Computed values

Q: What does PBE0-D3(BJ)/SMD//B3LYP-D4 give for the Si–N bond-breaking reaction between HF₂⁻ and a cluster mimicking silicon nitride (Si(NH₂)₃-NH₂) under aqueous conditions (2 further explicit waters, etchant at 1 mol/L, associative path) (remark: this method missed its lab check)?
A: The Gibbs energy change ΔG for forming the prereaction complex from the separated reactants at 25 °C is 18.8 kJ mol⁻¹, the Gibbs free energy of the first transition state (Si-F bond formation) relative to the separated reactants at 25 °C is 47.0 kJ mol⁻¹, the free-energy difference at 25 °C (first intermediate, an adduct, minus separated reactants) is -17.6 kJ mol⁻¹, the G_rel of intermediate 2 (adduct, 25 °C, reference: reactants at infinite separation) is -16.7 kJ mol⁻¹, the ΔG of TS2 vs. separated reactants (Si–N cleavage, 25 °C) is 10.1 kJ mol⁻¹ and the Gibbs free energy change from the separated reactants to the product complex at 25 °C is -55.5 kJ mol⁻¹.

Task: estimate the LC-ωPBE-D3(BJ)/SMD//B3LYP-D4 result for the reaction HF + In(OH)₂(NHInCl₂(H₂O))(H₂O) → In(OH)₂(NH₂)(H₂O) + InFCl₂(H₂O) in water (undissociated molecules at 1 mol/L in pure water, no explicit solvent) (remark: checked against only a few measurements; the continuum hydrates HF too weakly).
Answer: ΔG_rxn at 25 °C -24.2 kJ mol⁻¹

Task: estimate the r2SCAN+rVV10 result for the band of the bend of CH bonded to two C and Ru (mixed with the C-C stretch of CH bonded to two C and Ru; the 2nd highest in wavenumber of 4 such; 2 modes per cell) at the reacting site before the step O-H* + O-Ru(C5H5)* → (O)2Ru* + CpH (earlier: RuCp2 binds at O-H and loses Cp as CpH) on amorphous SiO2 with 4.1 OH per nm² (1.5 nm² cell) (remark: such values missed their lab check in r2SCAN+rVV10; one small patch, and a learned potential made the glass).
Answer: harmonic band position averaged over modes with intensities as weights 1063 cm⁻¹

Task: estimate the PBEsol result for perovskite BaTiO₃ with 4 K for Ba and 4 Ta for Ti per 8 formula units (one quasi-random cell, stress-free, space group Cc, pseudocubic axes a ≤ b ≤ c, single domain at 0 K and fixed strain) (remark: the same calculation in r2SCAN+rVV10 missed its lab check; the cell is polar, so this may be a frozen ferroelectric's response).
Answer: directionally averaged static relative permittivity ε_r 89.5, zero-frequency relative permittivity along a 125, static dielectric constant along b 71.5 and static dielectric constant along c 71.5

Q: What does rev-vdW-DF2 give for atomic I adsorbed on Rh(111) precovered with 1.9 (Cp) per nm² (1.57 nm² cell) (remark: this method missed its lab check on clean surfaces; the clean surface's cell may differ in width)?
A: The adsorption energy penalty vs. the clean surface (positive = weaker binding) is 0.07 eV.

Task: estimate the HSE06 on r2SCAN geometries result for an O atom (bonded to 2 In and 2 Zn; 3.37 Å from the defect) at an O vacancy (charge +2; the missing O was bonded to 1 In and 2 Zn; nearest metals In at 2.2 Å, Zn at 2.7 Å, Zn at 2.8 Å, Zn at 2.8 Å and Zn at 3.0 Å) in amorphous multicomponent oxide with In, Ga and Zn cations in a mole ratio of 5:1:6 (remark: such values missed their lab check; a learned potential made the glass; includes a lasting rearrangement of the glass).
Answer: ¹⁷O QCC (C_Q) 1.83 MHz

Task: estimate the r2SCAN result for an extra O atom in amorphous Ru50Zr50 (in one cell, at the highest saddle of the easiest endless path, with nearby atoms Zr 2.07, Ru 2.11, Zr 2.19, Ru 2.34 Å away) (remark: a learned potential made the glass).
Answer: imaginary vibrational frequency of O in the fixed host, lowest of three modes 98 cm⁻¹, ν_2 of O (fixed host, ν_1 ≤ ν_2 ≤ ν_3) 358 cm⁻¹ and O vibrational frequency (frozen host, highest of three modes) 443 cm⁻¹

Task: estimate the r2SCAN result for a Ga atom (with a share of the trapped electrons; neighbours O at 1.86, 1.93 and 2.00 Å; nearest metal Zn at 2.60 Å; 1.72 Å from the defect) at an O vacancy (charge 0; the missing O was bonded to 1 Ga and 3 Zn; nearest metals Zn at 1.5 Å, Ga at 1.7 Å, Zn at 2.2 Å, Zn at 2.2 Å and Zn at 3.3 Å) in amorphous GaZnO_x (Ga/Zn = 1/2) (remark: a learned potential made the glass).
Answer: increase in s-electron count within the atomic sphere relative to the same atom without the defect 0.09

Q: What does LDA on r2SCAN+rVV10 geometries give for an unsupported 4-cation-layer Hf₀.₅Zr₀.₅O₂ (110) slab cleaved from the centrosymmetric orthorhombic Pbcn phase (indexed on a 5.0 × 5.7 × 5.2 Å cell, Hf and Zr in alternate planes, with 2 H2O taken up on each face per 39 Å² cell) (remark: not checked against measurements; sensitive to the arrangement of H)?
A: The absolute electrostatic potential energy difference between the vacuum regions on either side of the slab is 0.00 eV.

Task: estimate the RPBE//rev-vdW-DF2 result for H2 adsorbed on Al-terminated Al3Ti(110) precovered with 21.4 H per nm² (1.4 nm² cell) (remark: the same calculation in rev-vdW-DF2 missed its lab check on clean surfaces).
Answer: adsorption energy E_ads (negative = bound) 0.02 eV and adsorption energy penalty vs. the clean surface (positive = weaker binding) 0.01 eV

Q: What does HSE06//r2SCAN+rVV10 give for initially unpassivated 4H-SiC(11-20) with 11.2 nm⁻² adsorbed Cl (1.07 nm² cell) (remark: a rebuilt layer, which a real surface needn't reach; r2SCAN+rVV10 missed its lab check on level shifts)?
A: The change in vacuum level on surface modification, aligned to the potential in the slab interior is 0.13 eV.

Task: estimate the B2GP-PLYP-D3(BJ)//ωB97X-D3(BJ) result for the gas-phase dissociative ionization e⁻ + ZrCl3(hmds) → ZrCl2(hmds) + Cl⁺ + 2 e⁻ (hmds: bis(trimethylsilyl)amido) (remark: not checked against measurements).
Answer: thermodynamic threshold (T = 0 K) 17.95 eV

Task: estimate the DD-PBE0 on HSE06 geometries result for a defect pair of Al-site Ge and Al-site La in alpha-Al₂O₃ (charge +2, spin 1/2, about C1 symmetry, nucleus: O with 4 Al at 1.86 to 1.98 Å, 2.57 Å from the atom with the most spin).
Answer: a_iso(¹⁷O) -4.02 MHz, A_dip(¹⁷O) (A∥ = A_iso + 2A_dip) -4.64 MHz, ¹⁷O quadrupole coupling constant 2.19 MHz and integrated spin magnetization in the atom's Voronoi volume 0.024 electrons

Q: What does r2SCAN give for an O atom (bonded to 1 In, 2 Ga and 1 Zn; to 2 Ga and 1 Zn without the defect; 2.90 Å from the defect) at interstitial H (charge +1; as a hydroxyl; nearest metals Zn at 2.4 Å, Zn at 2.4 Å, Zn at 2.5 Å, In at 2.7 Å and Zn at 2.8 Å) in amorphous In-Ga-Zn oxide (In:Ga:Zn = 1:1:2) (remark: such values missed their lab check; a learned potential made the glass; includes a lasting rearrangement of the glass; the sign means little, as η is near 1)?
A: The ¹⁷O QCC (C_Q) is -3.04 MHz and the η_Q is 0.93.

Task: estimate the HSE06 result for a defect pair of Al-site Y and an Al vacancy defect in AlN (charge -2, spin 1/2, about Cs symmetry, nucleus: Al with 4 N at 1.86 to 1.92 Å, 1.86 Å from the atom with the most spin, mean of 2 alike) (remark: the isotropic part lacks core polarization).
Answer: smallest-magnitude principal value of the ²⁷Al hyperfine tensor -26.6 MHz, ²⁷Al principal hyperfine constant A_ii (middle in magnitude) -29.1 MHz and principal ²⁷Al hyperfine coupling of largest magnitude -29.2 MHz

Q: What does r2SCAN+rVV10 give for the reaction Ta-N-H* + Ti(NMe2)4 → Ta-N-Ti(NMe2)3* + HNMe2 (next cycle's ligand exchange; following N-H* + TaCl5 → N-TaCl4* + HCl and then N-TaCl4* + NH3 → N-TaCl3(NH2)* + HCl and then N-TaCl3(NH2)* + NH3 → N-TaCl2(NH2)2* + HCl and then N-TaCl2(NH2)2* + NH3 → N-TaCl(NH2)3* + HCl and then N-TaCl(NH2)3* + NH3 → N-Ta(NH2)4* + HCl; the grafted Ta is bonded to one NH of the surface) on NH₂/NH-terminated β-Si₃N₄(0001) (6.0 and 6.0 nm⁻², respectively) (1.50 nm² cell) (remark: this method missed its lab check on barriers; a lower path may exist; other bonds change too)?
A: The activation barrier from the start of the path is 0.64 eV, the saddle-point energy relative to the reactant asymptote is -0.60 eV, the reverse barrier from the adsorbed products is 0.53 eV and the maximum rise in energy from any state to a later one on the full reaction and desorption profile is 0.86 eV.